{"compound": "Fe2Co6NiSi3 (iron cobalt nickel silicide)", "space_group": "I4/mmm", "system": "uniaxial ε_[100] = +2%, ε_⊥ = 0", "method": "MACE-MPA-0 (machine-learned potential)", "strain energy [meV atom⁻¹]": 5.003, "σ (uniaxial, tension positive) [GPa]": 7.122}
{"compound": "Pt2Te3 (platinum telluride)", "space_group": "R-3m", "system": "under uniaxial strain of +3.6% in the [0001] direction", "method": "r2SCAN", "density of electronic states g(E) within roughly 0.2 eV on either side of the Fermi level [states/eV per atom]": 0.258}